Calculated properties

[MACE-MPA-0 (machine-learned potential)] orthorhombic ZnSiN2 (Pna21), +0.8% biaxial strain in the (010) plane: strain energy = 1.552 meV/atom, mean in-plane stress (negative in compression) = 2.906 GPa
[MACE-MPA-0+D3(BJ) (machine-learned potential)] Hf2BiLiO6 (C2/m, no. 12), -1.6% isotropic strain within the (001) plane: strain energy = 3.065 meV/atom, mean in-plane stress (negative in compression) = -2.024 GPa
[rev-vdW-DF2] Ge2As2STe4 (R3m), -1% biaxial strain in the (0001) plane: strain energy = 1.616 meV/atom, mean in-plane stress (negative in compression) = -0.955 GPa
[CHGNet 0.3.0 (machine-learned potential)] ReMoS4, nanosheet, -0.8% in-plane biaxial strain: strain energy = 1.474 meV/atom, average in-plane stress (tensile positive) = -0.982 N/m
[PET-OMat-S (machine-learned potential)] Co3NiSi8 (C2/m), +1.5% biaxial strain in the (100) plane: strain energy = 4.599 meV/atom, mean in-plane stress (negative in compression) = 3.686 GPa
[PET-OMat-S (machine-learned potential)] ordered Hf0.75Ti0.25N (C2/m, no. 12), -0.75% isotropic strain within the (010) plane: strain energy = 1.902 meV/atom, mean in-plane stress (negative in compression) = -3.654 GPa
[DFT-LDA] MoSSe (P63mc, no. 186), under biaxial strain of +2.25% in the (0001) plane, other dimensions fixed: strain energy = 14.28 meV/atom, mean in-plane stress (negative in compression) = 5.593 GPa
[PET-OMat-S (machine-learned potential)] Ni3Pd3FeMn (P-4m2, no. 115), under biaxial strain of +2% in the (001) plane, other dimensions fixed: strain energy = 11.00 meV/atom, mean in-plane stress (negative in compression) = 6.436 GPa
[PET-OMat-S (machine-learned potential)] Ti3SrBa2O9 (P4mm, no. 99), -1.6% isotropic strain within the (001) plane: strain energy = 4.432 meV/atom, mean in-plane stress (negative in compression) = -3.092 GPa
[PET-OMat-S+D3(BJ) (machine-learned potential)] LiSbS2 (R-3m, no. 166), uniaxial [11-20] strain of +2%: strain energy = 1.840 meV/atom, uniaxial stress (+ tensile, − compressive) = 1.531 GPa
[PET-OMAD-S (machine-learned potential)] SnAlLi5Ag (R3m, no. 160), under uniaxial strain of -2.4% in the [0001] direction, other dimensions fixed: strain energy = 2.833 meV/atom, uniaxial stress (+ tensile, − compressive) = -2.326 GPa
[MACE-MPA-0 (machine-learned potential)] Co2CuGe2 (Pmma, no. 51), -0.8% isotropic strain within the (100) plane: strain energy = 1.593 meV/atom, mean in-plane stress (negative in compression) = -2.503 GPa
[PET-MAD-S 1.6 (machine-learned potential)] SnMgSiO5 (Amm2, no. 38), under uniaxial strain of +2.4% in the [001] direction, other dimensions fixed: strain energy = 6.243 meV/atom, uniaxial stress (+ tensile, − compressive) = 7.335 GPa
[PET-OMAD-S (machine-learned potential)] ordered Zr0.4Ti0.6N (C2/m, no. 12), +0.75% isotropic strain within the (001) plane: strain energy = 1.675 meV/atom, mean in-plane stress (negative in compression) = 3.450 GPa
[DFT (PBEsol)] AlGa2P3 (I-4m2, no. 119), uniaxial [100] strain of -0.5%: strain energy = 0.234 meV/atom, uniaxial stress (+ tensile, − compressive) = -0.674 GPa
[Stillinger-Weber (force field)] CdHgZnTe3 (P3m1), +0.8% uniaxial strain along [11-20]: strain energy = 0.352 meV/atom, uniaxial stress (+ tensile, − compressive) = 0.455 GPa